First-principles data

r2SCAN run on NbRuZn4 (F-43m) finished: bare conduction-electron plasma energy E_p = 2.83 eV, ħω of the lowest plasmon = 17.19 eV, opaque-surface solar absorptance α_sol = 44 %, daylight transmission at 10 nm thickness = 14 %, ⟨ε_2^inter⟩ (800–2500 nm) = 26
r2SCAN run on La₂Ni₄ZnP₃ (No. 115) finished: optical reflectivity R at 450 nm = 44 %, optical reflectivity R at 550 nm = 42 %, optical reflectivity R at 633 nm = 44 %, optical reflectivity R at 650 nm = 46 %